Computed values

delafossite AgRhO2 (space group R-3m), Sr on Ag's site, in the growth that favours it most; r2SCAN with HSE06 band edges (remark: further charges may be stable); defect formation enthalpy with the Fermi energy at midgap: 3.07 eV
ZnTaSbO6 (space group P4_2/mnm), random solid solution; r²SCAN; cell volume per atom: 11.4 Å³/atom
RbNa2BO3 (space group Pmmn), Mg substituting for Na, growth conditions most conducive to defect formation; r2SCAN with HSE06 band edges (remark: further charges may be stable); defect formation enthalpy with the Fermi energy at midgap: 0.00 eV
BaCaMgSbAs(010) (space group Cmc2_1), outermost layer Ba, subsurface Sb, from the bulk band edges; HSE; ionisation energy: 3.16 eV
MnGaAl(001) (space group P4_2/mmc), outermost layer a half-occupied layer of Mn, subsurface GaAl; r²SCAN; local magnetic moment of the topmost Mn atoms: 3.82 μ_B
RbZn(HSeO3)2Cl (space group P2/c), Cl vacancy; r2SCAN with HSE06 band edges; (0/+) defect level above the top of the valence band: 4.18 eV; (0/+) defect level below the bottom of the conduction band: 1.72 eV; (-/0) defect level above the top of the valence band: 4.25 eV; (-/0) defect level below the bottom of the conduction band: 1.65 eV
Cs2LiScCl6 (space group R-3m), Li vacancy; r2SCAN+rVV10 with HSE06 band edges (remark: further charges may be stable); (-/0) defect level above the top of the valence band: 1.43 eV; (-/0) defect level below the bottom of the conduction band: 3.98 eV
C10H12Br10S8 (space group P-1), (121) surface, ending in H over H and C3H2S4Br4; r2SCAN+rVV10; displacement of surface hydrogen atoms away from the middle of the slab: 0.14 Å
YCr4C4(130) (space group I4/m), outermost layer Cr, subsurface CrC; r²SCAN; directionally averaged tensile surface stress: 0.3 N/m
Ba2Pt2Ag(011) (space group Immm), outermost layer a half-occupied layer of Ag, subsurface Pt; r²SCAN; directionally averaged tensile surface stress: 0.7 N/m
InV2O5 (space group Cmcm); r²SCAN; cell volume per atom: 12.1 Å³/atom
TaTeS (space group P2_1/m); r2SCAN+rVV10; closest Ta–S contact distance: 2.41 Å; closest Ta–Te contact distance: 2.86 Å
CdZn7Se8 (space group F-43m), Li substituting for Zn, 4b (0.5 0.5 0.5), allowed μi giving the lowest defect E_form; r2SCAN with HSE06 band edges; defect formation enthalpy with the Fermi energy at midgap: -0.06 eV
Ba2AlNbO6 (barium aluminum niobate) (space group Fm-3m), Mg substituting for Al, growth conditions most conducive to defect formation; r2SCAN with HSE06 band edges (remark: further charges may be stable); defect formation enthalpy with the Fermi energy at midgap: 0.00 eV
LiZn(SO4)F (lithium zinc fluorosulphate) (space group Pnma), (100) surface plane, outermost layer O, subsurface ZnSO2; r²SCAN; displacement of surface oxygen atoms away from the middle of the slab: -0.02 Å
zinc-blende GeSi (space group F-43m), Ru on Ge's site, in the growth that favours it most; r2SCAN with HSE06 band edges (remark: further charges may be stable); formation energy at the VBM for charge state 0: 2.44 eV; formation energy at the VBM for charge state -1: 3.27 eV; formation energy at the VBM for charge state -2: 4.39 eV; formation energy at the VBM for charge state -3: 6.04 eV